Calculations on CsK2AsO4 [I-42m] (at 2.5 GPa) with hybrid DFT (HSE06) yield a calculated smallest direct gap of 5.586 eV. With DFT (PBEsol), we obtain for cubic ZrO2 a lowest optical phonon at the zone centre (negative if imaginary) of 247.4 cm⁻¹, a mean electronic relative permittivity of 5.848, a long-wavelength refractive index (mean over directions) of 2.418 and a birefringence (extraordinary less ordinary index) of 0.000. In the lab, ZrO2 (Fm-3m) shows an electronic permittivity of 4.8 (cubic) and a refractive index of 2.15 (cubic, probably yttria-stabilised). In the lab, ZrO2 (phase not stated) shows a size of the birefringence of 0.07. Calculations on Au5Nb [Cmmm] (-2.4% strain applied along the [001] axis) with DFT (PBEsol) yield a volume of 17.1 Å³ per atom. Calculations on SnMgN2 [I-42d] with PET-MAD-S 1.6 (machine-learned potential) yield a lowest optical phonon at the zone centre (negative if imaginary) of 172.3 cm⁻¹. Calculations on ZnSiO3 [P-1] with DFT (PBEsol) yield a formation energy of -2.17 eV per atom. In experiments on ZnSiO3 (phase not stated), the formation enthalpy is -1260 kJ/mol (298 K). Calculations on AlRu3 [Fm-3m] with AM05 yield a calculated band gap of 0.00 eV. With DFT (r2SCAN), we obtain for Na2SnMg2Te4 [C2/m] a lowest optical phonon at the zone centre (negative if imaginary) of -47.61 cm⁻¹. Calculations on Ag3CuScMg [R3m] with r2SCAN+D3(BJ)-ATM+SOC yield a formation energy of -0.11 eV per atom.